Calculated properties

formula; space group; functional; remark; mixing energy relative to KBC and KGaC in the P63/mmc structure [meV atom⁻¹]
K4Ga3BC4; No. 44; DFT (PBEsol); doubtful: the cell and its end members may not have kept one structure; 112.2